Q: What does r2SCAN give for Sr_Rb in RbF₂ (rubidium fluoride) (I4/mmm) (1 in 8)?
A: The unit-cell edge length a is 3.812 Å, the c lattice constant is 7.478 Å, the mean distance between the dopant and its 10 nearest neighbours is 2.586 Å and the relative change in volume per atom is -3.139 %.

Q: What does LAK give for Na₆Rb₃SbAs₂O₁₂ (I222) (remark: doubtful: it includes the strain energy of another functional's geometry)?
A: The formation energy referenced to the I-42m phases of RbNa₂SbO₄ and RbNa₂AsO₄ is 3.481 meV per atom.

Q: What does MACE-MPA-0 (machine-learned potential) give for the Ir-Rh-Ni compound Ir₄Rh₅Ni (P4/mmm)?
A: The lowest q = 0 optical phonon frequency ν_opt (minus sign if imaginary) is 55.30 cm⁻¹.

Task: estimate the PBEsol result for BiSb3SeTe5 (Imm2) (remark: doubtful: the cell and its end members may not have kept one structure).
Answer: formation energy referenced to the Imm2 phases of Sb₄SeTe₅ and Bi₄SeTe₅ 0.328 meV per atom